According to r²SCAN, BaIr2Sn2 (P4/nmm) has a bulk modulus B$_{0}$ of 105 GPa.
At the r²SCAN level, AgMg$_{2}$InS$_{4}$ (Cm, no. 8) shows a bulk modulus B$_{0}$ of 55 GPa.
At the r²SCAN level, Zr$_{2}$MoIr (Fm-3m, no. 225) shows a bulk modulus B$_{0}$ of 187 GPa.
According to r²SCAN, ZnH2Se2O8 (P21/c) has a bulk modulus B$_{0}$ of 37 GPa.
At the r2SCAN+rVV10 level, ordered SrTe$_{0.75}$Se$_{0.25}$ (P2/c, no. 13) shows a bulk modulus B$_{0}$ of 39 GPa.
According to r2SCAN+U+rVV10, Cs$_{3}$MnBr$_{5}$ (I4/mcm, no. 140) has a bulk modulus B$_{0}$ of 14 GPa.
At the r²SCAN level, La$_{2}$Ni$_{9}$Si (Cmmm, no. 65) shows a bulk modulus B$_{0}$ of 149 GPa.
At the r²SCAN level, Tb$_{3}$Ir$_{3}$Ga$_{8}$ (Immm, no. 71) shows a bulk modulus B$_{0}$ of 111 GPa.
According to r²SCAN, Sc$_{3}$ZnAl$_{3}$Ge$_{2}$ (P-62m, no. 189) has a bulk modulus B$_{0}$ of 96 GPa.
At the r²SCAN level, Sc$_{4}$HfAl$_{3}$ (P4/mmm, no. 123) shows a bulk modulus B$_{0}$ of 82 GPa.
At the r²SCAN level, CuMn5Se8 (F-43m) shows a bulk modulus B$_{0}$ of 68 GPa.
At the r²SCAN level, Ca$_{2}$IrB$_{10}$ (Pbam, no. 55) shows a bulk modulus B$_{0}$ of 173 GPa.